formula  system  functional  remark  transition level above valence band of amorphous In2O3 (+2/+1) [eV]  transition level above valence band of amorphous In2O3 (+2/0) [eV]
O vacancy in the vicinity of the a-In2O3/a-HfO2 interface  5.4 Å into the amorphous HfO2 from interface 1  HISS  one site in one model; one charge is only metastable; the defect moves or rebonds away from this site; a lower structure may be missing; the same calculation in HSE06 missed its lab check  5.99  4.74